{"compound": "bare Ru(0001)", "system": "surface Ru atom (bonded to 9 Ru, and to N of the adsorbate; 0.1 Å above the adsorbate-free surface's top heavy atom) beside intact adsorbed BuNH2, coverage 0.99 per nm²", "method": "r²SCAN+rVV10", "Ru-Ru bond length (min) [Å]": 2.62, "max. Ru-Ru bond distance [Å]": 2.73, "interatomic distance of the Ru-N bond (substrate to adsorbate) [Å]": 2.21}